Relaxed structures from a DFT study of Be on B's site next to a vacancy of N in BN (P63/mmc); at the measured lattice

They can include metastable forms, forms that only their symmetry keeps from distorting, and reference structures, such as a clean host or a free molecule. Many lattices were held, and may come from another functional. Learned potentials proposed many of the starting structures, and made any amorphous part.

A supercell with the defect (83 B, 1 Be and 83 N atoms), relaxed in r2SCAN:
167
Lattice="-8.764 6.5056 -6.661 -8.764 6.5056 6.661 8.764 6.5056 -6.661" pbc="T T T"
B -1.195 12.31 -11.657
N -1.227 13.736 -11.656
B -1.252 9.397 -8.354
B 1.253 9.396 -8.352
N 0 10.121 -8.359
B -6.26 9.398 -8.325
B -3.756 9.398 -8.336
B 3.757 9.397 -8.332
N -5.008 10.121 -8.33
N -2.504 10.121 -8.342
N 2.505 10.121 -8.338
B -5.008 11.566 -8.33
B -2.504 11.565 -8.34
B 0.001 11.565 -8.344
N -6.26 12.289 -8.325
N -3.756 12.289 -8.335
N -1.251 12.289 -8.344
B -6.26 13.735 -8.32
B -3.756 13.734 -8.33
B -1.252 13.735 -8.337
N -5.007 14.458 -8.326
N -2.503 14.458 -8.335
B -5.007 15.903 -8.322
N -6.259 16.626 -8.316
N -6.313 5.077 -4.995
N -3.772 5.078 -4.995
N -1.254 5.076 -4.996
N 1.261 5.076 -4.998
N 3.779 5.078 -4.997
N 6.32 5.077 -4.997
B -7.562 5.804 -4.995
B -5.034 5.799 -4.994
B -2.512 5.797 -4.995
B 0.003 5.797 -4.997
B 2.519 5.797 -4.998
B 5.041 5.8 -4.997
N -7.529 7.23 -4.993
N -5.018 7.241 -4.994
N -2.506 7.242 -4.995
N 0.003 7.241 -4.997
N 2.513 7.242 -4.997
N 5.025 7.241 -4.997
B -8.76 7.986 -4.994
B -6.263 7.963 -4.994
B -3.757 7.964 -4.994
B -1.25 7.963 -4.996
B 1.257 7.963 -4.997
B 3.764 7.964 -4.997
B 6.27 7.964 -4.996
N -8.76 9.417 -4.994
N -6.263 9.407 -4.994
N -3.755 9.407 -4.995
N -1.249 9.408 -4.996
N 1.256 9.408 -4.997
N 3.762 9.407 -4.997
B -10.013 10.145 -4.995
B -7.507 10.145 -4.994
B -5.006 10.132 -4.994
B -2.5 10.131 -4.995
B 0.003 10.131 -4.996
B 2.507 10.131 -4.997
N -10.013 11.585 -4.996
N -7.508 11.585 -4.995
N -5.003 11.575 -4.994
N -2.499 11.575 -4.995
N 0.004 11.576 -4.996
B -8.761 12.321 -4.996
B -6.253 12.306 -4.994
B -3.751 12.3 -4.994
B -1.248 12.301 -4.996
N -6.247 13.745 -4.995
N -3.746 13.745 -4.994
N -1.247 13.747 -4.996
N -8.761 13.761 -4.997
B -10.021 14.493 -4.998
B -7.5 14.493 -4.996
B -5 14.47 -4.994
B -2.498 14.471 -4.995
N -10.066 15.917 -5
N -7.455 15.917 -4.997
N -4.983 15.918 -4.994
B -6.246 16.617 -4.995
Be -8.76 16.767 -4.998
B -2.503 2.892 -1.66
B 0 2.892 -1.659
N -3.755 3.615 -1.664
N -1.251 3.615 -1.659
N 1.252 3.615 -1.66
B -6.259 5.059 -1.676
B -3.755 5.061 -1.664
B -1.251 5.061 -1.659
B 1.252 5.061 -1.66
N -7.512 5.783 -1.681
N -5.008 5.783 -1.67
N -2.503 5.784 -1.661
N 0 5.784 -1.658
B -7.511 7.229 -1.674
B -5.007 7.229 -1.665
B -2.503 7.229 -1.656
B 0 7.23 -1.652
N -8.764 7.952 -1.678
N -6.26 7.952 -1.67
N -3.756 7.952 -1.661
N -1.252 7.952 -1.653
N 1.253 7.952 -1.654
B -11.267 9.398 -1.67
B -8.763 9.398 -1.672
B -6.26 9.398 -1.666
B -3.756 9.398 -1.657
N -12.519 10.121 -1.667
N -10.015 10.121 -1.672
N -7.512 10.121 -1.67
N -5.008 10.121 -1.662
N -2.504 10.121 -1.652
B -15.023 11.564 -1.656
B -12.519 11.566 -1.666
B -10.015 11.567 -1.672
B -7.512 11.567 -1.67
B -5.008 11.566 -1.662
B -2.504 11.564 -1.653
N -13.772 12.289 -1.661
N -11.267 12.289 -1.67
N -8.764 12.289 -1.672
N -6.26 12.289 -1.667
N -3.755 12.289 -1.657
B -13.771 13.734 -1.666
B -11.267 13.735 -1.675
B -8.764 13.736 -1.68
B -6.26 13.735 -1.672
B -3.756 13.734 -1.661
B -1.252 13.735 -1.655
N -15.024 14.458 -1.66
N -12.52 14.458 -1.67
N -10.016 14.458 -1.679
N -7.511 14.458 -1.677
N -5.007 14.458 -1.666
N -2.503 14.458 -1.657
B -1.252 9.397 -1.639
B 1.253 9.396 -1.641
N 0.001 10.121 -1.636
B 0.001 11.565 -1.65
N -1.251 12.289 -1.649
N -2.494 2.901 1.665
B -3.751 3.626 1.664
N -6.258 5.07 1.664
N -3.754 5.069 1.664
B -7.509 5.795 1.664
B -5.006 5.794 1.664
B -2.504 5.801 1.664
N -7.51 7.241 1.664
N -5.011 7.239 1.664
N -2.51 7.239 1.664
B -8.76 7.966 1.664
B -6.259 7.965 1.663
B -3.758 7.964 1.664
N -11.259 9.413 1.666
N -8.76 9.412 1.664
N -6.262 9.413 1.663
N -3.774 9.412 1.664
B -12.51 10.135 1.667
B -10.011 10.136 1.665
B -7.51 10.136 1.663
B -5.011 10.135 1.664
B -2.511 10.112 1.663
N -7.512 5.783 5.01
B -7.511 7.229 5.004
N -8.764 7.952 5.008
